DFT results

We ran CCSD(T)//ωB97X-D3(BJ) on the gas-phase dissociative electron attachment e⁻ + GeH(NMe2) → Ge(NMe2) + H⁻ (remark: not checked against measurements) and found that its Eth (thermochemical, 0 K) is 2.25 eV.
We ran r²SCAN+rVV10//rev-vdW-DF2 on the reaction Al(CH3)3F* → Al(CH3)2F* + CH3* on Al-terminated Al3Ti(110) (remark: the same calculation in rev-vdW-DF2 missed its lab check) and found that its forward barrier Ea,fwd, referenced to the adsorbed reactant is 0.26 eV.
We ran HSE06 hybrid DFT on Co at an interstitial site in cubic C [Fd3̄m] (q = -1) (remark: from a small supercell, whose images affect the defect strongly) and found that its on-site force constant of Co along the softest direction is 20.7 eV/Å², its on-site IFC of Co (intermediate axis) is 60.2 eV/Å² and its on-site force constant of Co along the stiffest direction is 60.2 eV/Å².
We ran PBEsol + Boltzmann transport with a constant mean free path on CsCl-type RhBe (r2SCAN-optimized geometry) (remark: the same calculation in r2SCAN missed its lab check) and found that its ordinary Hall effect (OHE) coefficient at 295 K (weak field, negative for electrons) is 1.39 ×10⁻¹⁰ m³/C.
We ran harmonic transition-state theory on r²SCAN+rVV10//rev-vdW-DF2 on the surface reaction SiFI* → SiF* + I* on the Ni-terminated δ-Ni₂Si(100) surface (axes b < a < c) (remark: the same calculation in rev-vdW-DF2 missed its lab check on barriers; the saddle is mainly another motion than the bond's breaking) and found that its base-10 logarithm of the per-site reverse rate constant in s⁻¹ at 300 °C and unit coverages is 9.3.
We ran LAK on r²SCAN geometries on an O atom (bonded to 2 In, 1 Ga and 1 Zn at 1.89 to 2.27 Å) in amorphous InGaZnO₄ (undefected host, quenched structure no. 7) (remark: such values missed their lab check; a learned potential made the glass) and found that its nuclear quadrupole coupling constant C_Q of ¹⁷O is -1.56 MHz.
We ran PBE0-D3(BJ)//ωB97X-D3(BJ) on the gas-phase dissociative ionization e⁻ + ZnH(SiMe3) → ZnH⁺ + SiMe3 + 2 e⁻ (remark: not checked against measurements) and found that its Eth (thermochemical, 0 K) is 10.68 eV.
We ran r²SCAN+rVV10 on the reaction SiH3CH3(g) → SiH2CH3* + H* (dissociative adsorption) at two bonded surface atoms (bare Si and bare Si) on otherwise hydrogen-terminated Si(110) surface (1.25 nm² surface cell) and found that its product-state bond length of the newly formed Si–Si bond is 2.36 angstrom and its length of the newly formed H-Si bond in the product is 1.50 angstrom.
When the Mn–Zr pair (neutral atoms, isolated) (lowest-energy state found, ratio of the interatomic potential to the unscreened nuclear repulsion) is calculated with scalar-relativistic r²SCAN (remark: not checked against measurements; r2SCAN's free Zr atom has a configuration that isn't the lowest in CCSD(T)), the Coulomb screening function at an internuclear distance of 1.5 Å is 0.000359, the Coulomb screening function at an internuclear distance of 1.6 Å is 0.000111, the Coulomb screening function at an internuclear distance of 1.8 Å is -0.000140 and the Coulomb screening function at an internuclear distance of 2 Å is -0.000229.
When gaseous SiH(SiH3)2 (name: hydridobis(silyl)silicon) is calculated with ωB97M-V//ωB97X-D3(BJ), the Si(3p) character of the hole left by vertical ionisation is 82 %, the H(1s) character of the hole left by vertical ionisation is 10 %, the Si(3s) character of the hole left by vertical ionisation is 4 % and the RMS radius of the vertically ionized orbital is 1.8 angstrom.
We ran r2SCAN meta-GGA on tetragonal (P42/nmc) HfO2 with Ce on 37.5% of the cation sites (stress-free, one quasi-random Hf20Ce12O64 cell) (remark: the tetragonal cell is distorted, and is tetragonal only on average) and found that its pseudocubic lattice parameter, shortest axis is 5.209 angstrom, its median of the three pseudocubic lattice parameters is 5.233 angstrom and its longest cell edge in the pseudocubic setting is 5.322 angstrom.
We ran r²SCAN ΔSCF on r²SCAN+rVV10 geometries on a C atom (in C4H10Al; bonded to 2 H, C and Al, and to Ni of the surface) of reacted AlEt3 (split into C4H10Al (on Ni) and C2H5 (on Si)) on clean NiSi(010) slab (Miller indices referred to the Pnma cell with b shortest) (adsorbed at a surface density of 0.89 × 10¹⁴ per cm²) (remark: its lab check passed, but had no case like this; the thin slab distorts; the surface is metastable, as it has a lower form; other products may be lower) and found that its Fermi-referenced C 1s XPS binding energy calibrated to a single measured peak is 283.68 eV.
We ran HSE06 hybrid DFT on O vacancy near the amorphous Al₂O₃/amorphous InGaZnO₄ interface (2.0 Å into the amorphous Al2O3 from interface 2, total charge +2, reaction: H in the O vacancy + H on a nearby anion → the vacancy + H2) (remark: one path at one site in one model; may include a change elsewhere in the stack; not checked against measurements) and found that its reverse barrier is 0.75 eV.
When the reaction IrCl(CO)* → Ir(CO)* + Cl* on Ir(111) is calculated with rev-vdW-DF2 (remark: this method missed its lab check), the forward barrier Ea,fwd, referenced to the adsorbed reactant is 0.70 eV.
When a free-standing (011) slab of polar orthorhombic (Pca21) ZrO₂ with 8 cation layers (polar along c, each face carrying 4 H₂O per 38 Å² cell, with 1 H⁺ fewer on the positive face and 1 more on the negative face) is calculated with one-shot HSE06 on r²SCAN+rVV10 orbitals and geometries (remark: this method missed its lab check; some molecules are loosely bound and turn easily; sensitive to the arrangement of H; the k-mesh can miss a band edge), the ionisation energy from the bulk band edge (polarisation's positive face) is 7.80 eV and the E_vac − E_VBM(bulk) at the negative polar surface is 6.86 eV.
When orthorhombic Pca2_1 ZrO₂:La (6.25% of cation sites) with compensating vacancies on 1.56% and additional uncompensated vacancies on 3.12% of the O sites (relaxed lattice parameters and positions (zero stress), one Zr₃₀La₂O₆₁ SQS, no configurational averaging) is calculated with r²SCAN+rVV10, the average Bader charge of La is 2.05 e, the average Bader charge of Zr is 2.61 e and the average Bader charge of O is -1.35 e.
We ran HSE06 on r²SCAN geometries on an In atom (neighbours O at 2.07, 2.08, 2.14, 2.28 and 2.29 Å; nearest metal In at 3.04 Å; 2.19 Å from the defect) at an O vacancy (charge +1; the missing O was bonded to 4 In; nearest metals In at 2.1 Å, In at 2.2 Å, In at 2.4 Å, In at 2.5 Å and Ga at 3.4 Å) in amorphous In-Ga oxide (In:Ga = 2:1) (remark: a learned potential made the glass; it may ionize in a larger cell; this form is never the stable one in HSE06) and found that its integrated s spin density within the atom's PAW sphere is 0.025 electrons, its p-orbital spin population in the atom's PAW sphere is 0.017 electrons and its spin-up minus spin-down d occupation in the atom's PAW sphere is 0.005 electrons.
When hexagonal HfRhSn [P6̄2c] (r2SCAN-optimized geometry) is calculated with LAK + Boltzmann transport with a constant mean free path (remark: the same calculation in r2SCAN missed its lab check; so anisotropic that a polycrystal's value can lie far from the mean), the effective carrier density derived from the magnitude of the averaged Hall coefficient at 295 K is 0.471 ×10²² cm⁻³ and the carrier Hall mobility normalised to a mean free path of 1 nm at 295 K is 3.60 cm²/Vs.
When B on C's site at the Si core of the basal 90° Shockley partial in SiC [P63mc] (4H polytype, Burgers vector 1/3⟨1-100⟩, line along ⟨11-20⟩, glide plane (0001), core structure: glide set, with the double-period reconstruction, one defect per 12.3 Å of line) is calculated with r2SCAN meta-GGA, the nearest-neighbor distance of B in bulk, q = -1 is 1.91 angstrom and the q_Löwdin(B), bulk, defect charge -1 is -1.15 e.
When [WO₂(C₃H₃O₄)₂(H₂O)] in water (distorted octahedral, singlet, ligand bound by 3 carboxyl O, protonated at carboxyl O ×2; ligand, in any protonation state: malonate) is calculated with ωB97M-V/SMD//B3LYP-D4 with no outer waters, the ε_HOMO is -10.920 eV, the energy of the lowest unoccupied molecular orbital (which may be diffuse) is 0.206 eV, the gas-to-solution transfer energy (continuum solvent model) is -212.1 kJ/mol and the electric dipole moment (μ) is 19.04 D.
When the loss of Br⁻ from WCl₂Br₂ on gas-phase electron attachment to leave neutral WCl₂Br is calculated with PBE0-D3(BJ)//ωB97X-D3(BJ) (remark: not checked against measurements), the Eth (thermochemical, 0 K) is 0.01 eV.
When single O adatom on a freestanding 1T-HfSe₂ monolayer is calculated with HSE06 hybrid DFT (remark: the same atoms are lower as another defect; such values missed their lab check), the (0/−2) thermodynamic transition level above the valence band edge is 1.54 eV, the (0/−2) thermodynamic transition level below the conduction band edge is -0.18 eV and the ε(0/-2) − E_vac is -4.59 eV.
When CHCCHCHC adsorbed on the Ru(101̄1) surface is calculated with optB88-vdW//rev-vdW-DF2 (remark: the same calculation in rev-vdW-DF2 missed its lab check), the formation energy (reference species: CH₄(g), H₂(g)) is 3.99 eV.
When O-site vacancy in amorphous quaternary In–Ga–Zn–O, In:Ga:Zn = 10:1:1 (structure 6, 177 atoms per cell) is calculated with DD-PBE0 (remark: a learned potential made the glass; not checked against measurements; corrected for the glass's own relaxation), the migration energy for long-range transport measured from the global-minimum site, charge state +2 is 1.04 eV.
When an In atom (bonded to 6 O; 2.72 Å from the defect) at interstitial H (charge -1; as a hydroxyl; nearest metals Ga at 2.5 Å, Ga at 2.6 Å, In at 2.7 Å, In at 2.7 Å and In at 2.8 Å) in amorphous oxide with a metal composition of In:Ga:Zn = 2:1:1 is calculated with HSE06 on r²SCAN geometries (remark: such values missed their lab check, which had only other elements; a learned potential made the glass; metals trap two of the electrons, and in HSE06 such forms are almost never as stable as charge +1; includes a lasting rearrangement of the glass), the ¹¹⁵In C_Q is 161 MHz.
We ran B2GP-PLYP-D3(BJ)//ωB97X-D3(BJ) on the gas-phase dissociative ionization e⁻ + Zr(vinyl)Cl3 → ZrCl3 + C2H3⁺ + 2 e⁻ (remark: not checked against measurements) and found that its Eth (thermochemical, 0 K) is 12.03 eV.
We ran HSE06 ΔSCF on r²SCAN+rVV10 geometries on an O atom (bonded to H and C) of intact adsorbed HCOOH on dehydrated amorphous SiO₂ with strained, exposed Si sites and 1.4 free OH/nm² (adsorbed at a surface density of 0.69 × 10¹⁴ per cm²) (remark: its lab check passed, but had no case like this; one small patch, and a learned potential made the glass; the surface is metastable, as it has a lower form; at best metastable, as a reacted form is lower; less sure, as electrons probably drifted into a level that the hole pulls down) and found that its O 1s XPS binding energy referred to the vacuum level of the surface before adsorption and calibrated to a single measured peak is 542.71 eV and its O 1s core-level shift with respect to the substrate line is 4.55 eV.
When aqueous-phase Si–C scission by HF₂⁻ in the Si(OH)₃-CH₂SiH₃ cluster model of SiC or SiCO (extra explicit waters: 3, etchant: 1 M, mechanism: associative) is calculated with DLPNO-CCSD(T)/CBS//B3LYP-D4 plus ωB97M-V/SMD solvation (remark: this method missed its lab check; the change with temperature is unreliable), the log10 of the pseudo-first-order Eyring rate constant per bond in s⁻¹ at 80 °C and 1 mol/L etchant is -10.2.
When the reactant complex of the gas-phase reaction Ru(cyclo[CHCHCHCHN])(EtCp) + C6H5OH → Ru(OC6H5)(EtCp) + cyclo[CHCHCHCHNH] (singlet; second reactant: a molecular model of a phenolic hydroxyl; surface modeled: an oxidised carbon mask, or a resist) is calculated with ωB97X-D3(BJ), the H–N distance (bond formed in the reaction) is 1.78 angstrom and the Mayer bond order of the H–N bond formed in the reaction is 0.06.
We ran ωB97M-V/SMD//B3LYP-D4 on the aqueous reaction HCl + Zr(OH)3(NH2) → NH3 + ZrCl(OH)3 (undissociated molecules at 1 mol/L in pure water, no explicit solvent) (remark: checked against only a few measurements) and found that its change in Gibbs energy on reaction at 25 °C is -107.2 kJ/mol and its reaction electronic energy is -101.1 kJ/mol.
We ran LAK on r²SCAN geometries on an O atom (bonded to 2 In and 1 Ga; 3.27 Å from the defect) at interstitial H (charge +1; as a hydroxyl; nearest metals Zn at 2.5 Å, Zn at 2.6 Å, Ga at 2.7 Å, In at 2.7 Å and In at 2.9 Å) in amorphous oxide with a metal composition of In:Ga:Zn = 2:2:1 (remark: such values missed their lab check; a learned potential made the glass) and found that its nuclear quadrupole coupling constant C_Q of ¹⁷O is 3.81 MHz.
When the aqueous reaction HF + GeH2(OH)(SiH3) → GeH2F(OH) + SiH4 (undissociated molecules at 1 mol/L in pure water, no explicit solvent) is calculated with r²SCAN-D4/SMD//B3LYP-D4 (remark: checked against only a few measurements; the continuum hydrates HF too weakly), the change in Gibbs energy on reaction at 25 °C is -65.3 kJ/mol.